Relaxed structures from a DFT study of a free-standing (001) film of 6 cation layers cut from monoclinic (P21/c) Hf0.5Zr0.5O2; Hf and Zr in alternate planes, with 1 HCl taken up on each face per 27 Å² cell

They can include metastable forms, forms that only their symmetry keeps from distorting, and reference structures, such as a clean host or a free molecule. Many lattices were held, and may come from another functional. Learned potentials proposed many of the starting structures, and made any amorphous part.

A film (2 Cl, 2 H, 6 Hf, 24 O and 6 Zr atoms), relaxed in r2SCAN+rVV10:
40
Lattice="5.1087 0 0 0 5.2076 0 0 0 31.3" pbc="T T F"
Cl 3.63 3.874 7.003
H 5.027 0.654 7.438
O 4.433 1.295 7.855
O 1.131 4.469 8.599
Hf 2.902 0.178 8.852
Zr 0.115 2.868 9.102
O 1.826 1.811 9.352
O 3.591 3.929 10.116
O 4.048 1.238 10.405
O 0.757 3.363 11.128
Hf 2.545 2.383 11.351
Zr 4.774 4.988 11.758
O 1.426 0.794 11.985
O 3.177 3.859 12.735
O 3.678 1.345 12.968
O 0.365 4.413 13.726
Hf 2.137 0.209 13.943
Zr 4.35 2.812 14.361
O 1.007 1.791 14.591
O 2.765 3.945 15.342
O 3.269 1.252 15.555
O 5.054 3.382 16.33
Hf 1.716 2.382 16.539
Zr 3.94 4.996 16.956
O 0.61 0.78 17.168
O 2.353 3.86 17.937
O 2.856 1.348 18.161
O 4.637 4.443 18.924
Hf 1.308 0.205 19.139
Zr 3.512 2.837 19.543
O 0.227 1.854 19.697
O 1.974 3.975 20.521
O 2.481 1.265 20.817
O 4.276 3.411 21.494
Hf 0.836 2.345 21.672
Zr 3.229 5.027 22.136
O 5.013 0.723 22.242
O 1.884 3.503 23.034
H 1.97 3.3 23.972
Cl 2.677 0.841 24.297
